With r2SCAN, we obtain for YRh2Si (Cmcm) an elastic constant C11 of 206 GPa, an elastic constant C12 of 119 GPa, an elastic constant C13 of 120 GPa, an elastic constant C22 of 225 GPa, an elastic constant C23 of 140 GPa and an elastic constant C33 of 232 GPa. With r2SCAN, we obtain for triclinic CaSi2O5 an elastic constant C45 of 6.4 GPa, an elastic constant C46 of -14.5 GPa and an elastic constant C56 of -1.1 GPa. Calculations on YAgTe2O8 (I-4) with r2SCAN yield an elastic constant C11 of 170 GPa, an elastic constant C12 of 92.2 GPa, an elastic constant C13 of 64.0 GPa, an elastic constant C33 of 132 GPa, an elastic constant C44 of 25.2 GPa and an elastic constant C66 of 40.4 GPa. With r2SCAN+rVV10, we obtain for GeSb (C2/m) an elastic constant C46 of 9.9 GPa. Calculations on YZrFe2Ge2C (Cm) with r2SCAN yield an elastic constant C11 of 260 GPa, an elastic constant C12 of 81.7 GPa, an elastic constant C13 of 59.8 GPa, an elastic constant C22 of 225 GPa, an elastic constant C23 of 107 GPa and an elastic constant C33 of 197 GPa. Calculations on MgPt2Al5 (Immm) with r2SCAN yield an elastic constant C11 of 91.1 GPa, an elastic constant C12 of 85.9 GPa, an elastic constant C13 of 102 GPa, an elastic constant C22 of 204 GPa, an elastic constant C23 of 80.8 GPa and an elastic constant C33 of 151 GPa. With r2SCAN+rVV10, we obtain for MgCdTe2 (Cm) an elastic constant C44 of 16.9 GPa, an elastic constant C55 of 13.9 GPa, an elastic constant C66 of 9.9 GPa, an elastic constant C15 of 2.0 GPa, an elastic constant C25 of 4.3 GPa and an elastic constant C35 of -6.2 GPa. Calculations on ThTi2O6 (C2/c) with r2SCAN yield an elastic constant C44 of 95.5 GPa, an elastic constant C55 of 90.5 GPa, an elastic constant C66 of 56.2 GPa, an elastic constant C15 of -38.6 GPa, an elastic constant C25 of -13.6 GPa and an elastic constant C35 of -42.9 GPa.